Simulation summary

barium copper germanide BaCuGe3 (#107), strontium at the barium position (Sr(Ba)), 1 of 5 replaced | r2SCAN | energy of substitution: 0.14 eV
ScAgZn2 intermetallic (#225), (110)-oriented surface, 18.0 Å thick film | r2SCAN+SOC | vacuum work function: 3.97 eV
MnPd2Ga intermetallic, film, in (100) orientation,, ~8 Å slab cut parallel to {110} of the tetragonal parent structure, with Cd occupying the outermost Ga sites | r2SCAN | largest on-site spin moment: 4.392 μ_B
InTeS2 (#166) | OFR2 | electronic density of states near the Fermi level (within about 0.2 eV): 0.347 states/eV per atom | average electron speed at the Fermi level: 5.329 10⁵ m/s
zirconium nickel indium selenide ZrNiInSe3 (#63) | HISS | electronic density of states near the Fermi level (within about 0.4 eV): 0.309 states/eV per atom
NaNiO2 (Pmmn), (100) surface, 7.0 Å film | HSE06 (remark: doubtful) | electron affinity: 3.42 eV
2H-ScCuO2 (P63/mmc), La substituting for Sc, 1 in 8 | MS-PBEl (remark: doubtful: it includes the strain energy of another functional's geometry) | energy of substitution: 1.34 eV
niobium sulfide Nb3S4 (#176), arsenic at the niobium position (As(Nb)), 1 of 12 replaced | HSE06 | energy of substitution: 4.26 eV
platinum boride Pt2B (#70), (010)-oriented surface, 10.7 Å thick film | HSE06 | vacuum work function: 5.39 eV
cadmium germanium nitride (#122), (110)-oriented surface, 6.9 Å thick film | r2SCAN+D3(BJ) | electron affinity: 4.46 eV
Ge2Te3 (#166), 2D slab, N = 2 layers | r2SCAN+rVV10 (remark: doubtful: two programs disagree under rev-vdW-DF2) | thickness excluding van der Waals radii: 16.88 Å | avg. interlayer spacing: 10.03 Å
Y2AsSb (P63/mmc), (11-20) surface, 10.4 Å film | HSEsol (remark: doubtful: this k-mesh is coarse for a metal) | vacuum work function: 4.03 eV
PtNi2 (C2/m) | N12 | magnetization M: 0.52 Bohr magnetons per atom
MgNi3 intermetallic (#115), palladium at the nickel position (Pd(Ni)) (12-fold site), 11.1% Pd-doped | LDA | electronic density of states near the Fermi level (within about 0.4 eV): 1.155 states/eV per atom
Ag2SrSiTe3Se (#1) | SCAN (remark: doubtful: it includes the strain energy of another functional's geometry) | enthalpy of formation: -0.59 eV/atom
MnCu2SiSe4 (#121) | PBEsol+U | largest on-site spin moment: 4.531 μ_B
MnCuGa intermetallic (#189), (10-10)-oriented surface, 20.1 Å thick film | HSE06 | electronic density of states near the Fermi level (within about 0.2 eV): 0.283 states/eV per atom | near-E_F spin polarization: -21.76 % | largest on-site spin moment: 4.320 μ_B
Te2SeO7, 2D slab | HISS | theoretical largest E_g near the Fermi energy: 5.306 eV | theoretical energy separation between the highest filled and lowest empty states: 5.306 eV
In5Ga3P5Sb3 (P1), Ru substituting for Ga (site 2 of 3), 1 in 6 | PBEsol | energy of substitution: 1.78 eV
Pt6Sr2BSb (#166), gallium at the boron position (Ga(B)), 1 of 4 replaced | BEEF-vdW | electronic density of states near the Fermi level (within about 0.4 eV): 0.436 states/eV per atom
copper cadmium aluminum selenide CuCd2AlSe4 (#82) | PBEsol | volume per atom: 24.5 Å^3/atom
Pt5Pd2Zn intermetallic (#55), manganese at the platinum position (Mn(Pt)) (site 3 of 3), 5% Mn-doped | HSE06 (remark: doubtful) | net magnetic moment of the simulation cell (spin only): 11.37 μ_B
Al2Mg2Se3Te2 (#164), 2D slab, 1L | LDA | electron affinity: 2.97 eV
ZrHf5B3N2 (#1) | r2SCAN | enthalpy of formation: -1.12 eV/atom